DFT results

crystal	space group	method	result
ordered In1.5Ga3.5Sn	#10	r²SCAN	average volume of indium atoms by Bader partitioning 24.4 Å3; average volume of gallium atoms by Bader partitioning 20.5 Å3; average volume of tin atoms by Bader partitioning 28.5 Å3
potassium yttrium neptunium selenide K4Y3NpSe8	#166	r2SCAN+rVV10	K 3p orbital occupancy per atom 6.0; K 3p-band center vs. VBM (occupied states) -14.24 eV; Y 4d orbital occupancy per atom 1.7; Np 6d orbital occupancy per atom 1.9; Np 5f orbital occupancy per atom 4.2; Np 5f-band center vs. VBM (occupied states) -0.32 eV
ordered Mg0.5Zn0.5Se	#62	HSE06	calculated min. direct gap 3.13 eV; calculated band gap with SOC 3.07 eV
Y3SbO3	C2/m	r²SCAN	Y–O nearest-neighbor distance 2.19 Å; Y–Sb nearest-neighbor distance 3.17 Å